## Hf4AuZnC2 (P-6m2), (11-20) surface, 8.1 Å film
r2SCAN meta-GGA results
E_vac − E_F: 3.38 eV

## monoclinic Ti-Ta-W-Mo compound TiTa2W2Mo4 (C2/m, No. 12), (100) face, d_slab = 12.8 Å
HISS results
remark: doubtful: it includes the strain energy of another functional's geometry
γ_surf: 3.57 J m⁻²

## In3Ga3P4As2 (Pmm2), neutral P-on-In antisite (next to 2 As and 2 P), 24-atom cell, from the pure elements
HSE06 hybrid DFT results
remark: doubtful: it includes the strain energy of another functional's geometry
E_form: 2.42 eV

## cubic Mg-Zr-Rh-In compound MgZrRhIn (F-43m, No. 216)
PET-MAD-S 1.6 (machine-learned potential) results
polycrystalline longitudinal sound velocity: 4.705 km s⁻¹
shear sound speed (polycrystalline): 2.283 km s⁻¹
Debye characteristic temperature from elastic data: 290.9 K

## TiSe (Pnma), (110) surface, 9.0 Å film
r²SCAN+SOC results
remark: doubtful: it includes the strain energy of another functional's geometry
γ_surf: 1.30 J m⁻²

## orthorhombic lead(II) zirconate (PbZrO3) (Pbam, No. 55)
DD-RSH-CAM results
calculated largest gap near E_F: 4.383 eV
calculated energy of the lowest unoccupied state relative to the highest occupied state: 4.383 eV

## orthorhombic Sc2TiRu3Si3 (scandium titanium ruthenium silicide) (Amm2, No. 38), (010) face, d_slab = 17.4 Å
r2SCAN meta-GGA results
E_vac − E_F: 3.85 eV

## rhombohedral LaAlO3 (R-3c), Na substituting for La, 1 in 8
DFT (PBEsol) results
substitution energy: 8.11 eV

## HfZrSi2 (Amm2), Ga substituting for Si (next to 4 Hf, 2 Si and 3 Zr), 1 in 12
DFT (PBEsol) results
mean density of states in a window of roughly ±0.4 eV centred on E_F: 0.294 states/eV per atom

## hexagonal Ag-Cu-In compound AgCu6In (P-6m2, No. 187), neutral interstitial carbon, 24 atoms per supercell, pure elements as reference
r2SCAN meta-GGA results
E_form: 3.09 eV

## tetragonal K5AuI4 (potassium gold iodide) (I4/mmm, No. 139), neutral potassium vacancy (next to 4 Au and 2 I), supercell size: 30 atoms
r2SCAN meta-GGA results
average nearest-neighbor outward relaxation at the defect site: 0.307 Å
largest host-atom relaxation distance: 1.013 Å

## rhombohedral Ni-Cu-Al compound Ni2CuAl2 (R3m, No. 160), (11-20) face, d_slab = 8.0 Å
HSE06 hybrid DFT results
remark: doubtful: it includes the strain energy of another functional's geometry
γ_surf: 1.61 J m⁻²